the gas-phase dissociative electron attachment e⁻ + tBuI → CH3CICH3 + CH3⁻, parent molecule: tert-butyl iodide by ωB97M-V//ωB97X-D3(BJ) (remark: not checked against measurements) -> E_th (thermochemical, 0 K) 3.66 eV
gas-phase dissociative electron attachment e⁻ + HfF(NMe2) → Hf(NMe2) + F⁻ by PBE0-D3(BJ)//ωB97X-D3(BJ) (remark: not checked against measurements) -> E_th (thermochemical, 0 K) 3.47 eV
gas-phase dissociative ionization e⁻ + CH2=CHCN → CHCHCN⁺ (rearranged) + H + 2 e⁻, parent molecule: acrylonitrile by ωB97M-V//ωB97X-D3(BJ) -> E_th (thermochemical, 0 K) 13.68 eV
dissociative attachment process e + InCl(OH) → Cl⁻ + In(OH) in the gas phase by B2GP-PLYP-D3(BJ)//ωB97X-D3(BJ) (remark: not checked against measurements) -> E_th (thermochemical, 0 K) -1.61 eV
gas-phase dissociative electron attachment e⁻ + Mo(EtCp)(CO)(NO) → Mo(EtCp)(NO)⁻ + CO by r2SCAN-D4//ωB97X-D3(BJ) (remark: not checked against measurements; the double hybrid and the other functionals disagree) -> E_th (thermochemical, 0 K) 1.05 eV
gas-phase ion-pair formation e⁻ + CoCp(NH3) → CoCp⁻ + NH3⁺ + e⁻ by B2GP-PLYP-D3(BJ)//ωB97X-D3(BJ) (remark: not checked against measurements; a structure keeps a stray imaginary mode) -> E_th (thermochemical, 0 K) 10.66 eV
gas-phase ion-pair formation e⁻ + Ru(C2Me2)(CO)4 → Ru(CO)4⁻ + MeC≡CMe⁺ + e⁻, C2Me2: 2-butyne by ωB97M-V//ωB97X-D3(BJ) (remark: not checked against measurements) -> E_th (thermochemical, 0 K) 8.62 eV
gas-phase electron-impact dissociative ionization BCl₃(PH₃) + e⁻ → PH₃⁺ + BCl₃ + 2e⁻ by B2GP-PLYP-D3(BJ)//ωB97X-D3(BJ) (remark: not checked against measurements) -> E_th (thermochemical, 0 K) 9.96 eV
F⁻ formation from gaseous LuF₃ by electron-induced ion-pair dissociation, leaving LuF₂⁺ by B2GP-PLYP-D3(BJ)//ωB97X-D3(BJ) (remark: not checked against measurements) -> E_th (thermochemical, 0 K) 10.08 eV
gas-phase dissociative electron attachment e⁻ + GaH2(OiPr) → GaH2⁻ + OiPr by PBE0-D3(BJ)//ωB97X-D3(BJ) (remark: not checked against measurements) -> E_th (thermochemical, 0 K) 2.77 eV
gas-phase electron-impact ion-pair formation S₂Cl₂ + e⁻ → SCl⁺ + SCl⁻ + e⁻, parent molecule: disulfur dichloride by CCSD(T)//ωB97X-D3(BJ) (remark: not checked against measurements) -> E_th (thermochemical, 0 K) 9.69 eV
AsF₂⁺ formation from gas-phase AsF₂Br (e⁻ + AsF₂Br → AsF₂⁺ + Br + 2e⁻) by r2SCAN-D4//ωB97X-D3(BJ) (remark: not checked against measurements) -> E_th (thermochemical, 0 K) 12.11 eV
dissociative attachment process e + SeCl(NH₂) → Cl⁻ + Se(NH₂) in the gas phase by CCSD(T)//ωB97X-D3(BJ) (remark: not checked against measurements) -> E_th (thermochemical, 0 K) -0.98 eV
CrO(OH)⁺ formation from gas-phase CrO₂(OH) (e⁻ + CrO₂(OH) → CrO(OH)⁺ + O + 2e⁻) by PBE0-D3(BJ)//ωB97X-D3(BJ) (remark: not checked against measurements; the double hybrid and the other functionals disagree) -> E_th (thermochemical, 0 K) 13.15 eV
gas-phase ion-pair formation e⁻ + triaz → (CH3)2CHNNNC(CH3)2⁺ + H⁻ + e⁻, parent molecule: the neutral radical of the 1,3-diisopropyltriazenido ligand by B2GP-PLYP-D3(BJ)//ωB97X-D3(BJ) (remark: not checked against measurements) -> E_th (thermochemical, 0 K) 8.52 eV
Br⁻ formation from gaseous SF₅Br by electron-induced ion-pair dissociation, leaving SF₅⁺ by r2SCAN-D4//ωB97X-D3(BJ) (remark: not checked against measurements) -> E_th (thermochemical, 0 K) 8.29 eV
gas-phase dissociative electron attachment e⁻ + WO2(OiPr)2 → WO(OiPr)2 + O⁻ by ωB97M-V//ωB97X-D3(BJ) (remark: not checked against measurements) -> E_th (thermochemical, 0 K) 5.32 eV
the gas-phase dissociative ionization e⁻ + MoCpH → MoCp⁺ + H + 2 e⁻ by PBE0-D3(BJ)//ωB97X-D3(BJ) (remark: not checked against measurements; a ground state's spin is unsure) -> E_th (thermochemical, 0 K) 8.78 eV
the gas-phase ion-pair formation e⁻ + XeF4 → XeF3⁺ + F⁻ + e⁻ by CCSD(T)//ωB97X-D3(BJ) (remark: not checked against measurements) -> E_th (thermochemical, 0 K) 9.67 eV
Cu(NH₂)(g) + e⁻ → Cu(g) + NH₂⁻(g) by ωB97M-V//ωB97X-D3(BJ) (remark: not checked against measurements) -> E_th (thermochemical, 0 K) 1.90 eV
dissociative (e,2e) reaction of gas-phase C₃F₃ leading to neutral CFCCF and the F⁺ ion, parent molecule: trifluoropropargyl radical by CCSD(T)//ωB97X-D3(BJ) (remark: not checked against measurements; a ground state's spin is unsure) -> E_th (thermochemical, 0 K) 21.89 eV
the gas-phase dissociative ionization e⁻ + NEtMe → C2H5 + NMe⁺ (rearranged) + 2 e⁻, parent molecule: ethylmethylaminyl radical by PBE0-D3(BJ)//ωB97X-D3(BJ) (remark: not checked against measurements) -> E_th (thermochemical, 0 K) 10.69 eV
gas-phase dissociative ionization e⁻ + WOF4(OMe2) → WOF3(OMe2) + F⁺ + 2 e⁻ by ωB97M-V//ωB97X-D3(BJ) (remark: not checked against measurements) -> E_th (thermochemical, 0 K) 22.48 eV
gas-phase dissociative electron attachment e⁻ + HfCpBr3 → HfBr3 + Cp⁻ by r2SCAN-D4//ωB97X-D3(BJ) (remark: not checked against measurements) -> E_th (thermochemical, 0 K) 2.64 eV